DFT results

crystal, symmetry, method, compression modulus [GPa]
HfMoCN, #156, PET-OMAD-S (machine-learned potential), 276
NaVSeS, #187, PET-OMAD-S+D3(BJ) (machine-learned potential), 80